Simulation summary

Q: What does r2SCAN+rVV10 give for Rb3TlAsTe4 (space group P3)?
A: The formation energy is -0.72 eV per atom.

Task: estimate the DFT-r2SCAN result for strontium aluminum phosphide (Sr3Al2P4) (space group C2/c).
Answer: formation energy -1.19 eV per atom

Q: What does DFT-r2SCAN give for the La-Pt-Sn compound LaPtSn (space group Imm2)?
A: The shear modulus is 34 GPa and the Young's modulus is 90 GPa.

Task: estimate the DFT-HSE06 result for K2NaSbS3 (space group Cmc21).
Answer: calculated least direct gap 3.47 eV

Task: estimate the DFT-r2SCAN result for lanthanum magnesium ruthenium oxide (La2MgRuO6) (space group R-3).
Answer: largest atomic moment 1.15 μB, magnetisation 0.19 T and lead of parallel spins over the best other order 6 meV per magnetic atom

Task: estimate the DFT-r2SCAN result for thallium manganese telluride (TlMn3Te4) (space group P63/mmc).
Answer: magnetic moment 0.53 μB per atom

Q: What does r2SCAN+U give for nickel molybdenum oxide (NiMo2O6) (space group Pbcn)?
A: The volume is 10.9 Å³ per atom.

Task: estimate the r2SCAN+rVV10 result for MoSi2N4 (space group P63/mmc).
Answer: calculated band gap 1.76 eV
In experiments on MoSi2N4 (P-6m2), the band gap is 1.94 eV (film, 2D layer grown by CVD).

Task: estimate the a fit to the RPA's screening (on r2SCAN's bands) result for Na2BaHfSi2O8 (space group P-3).
Answer: inverse range of the screening 1.38 Å⁻¹

Task: estimate the DFT-r2SCAN result for Na10Mn13P12 (space group P4mm).
Answer: density 3.36 g/cm³, energy above competing phases 26 meV/atom, cohesive energy 3.33 eV/atom and states at Fermi level 0.06 per eV per atom

Task: estimate the DFT-r2SCAN result for SrN (strontium mononitride) (space group P-62m).
Answer: formation energy -0.46 eV per atom

Task: estimate the r2SCAN+U result for potassium lithium manganese fluoride (KLi2MnF6) (space group P2/m) (remark: the magnetic order is undecided).
Answer: magnetic moment 0.40 μB per atom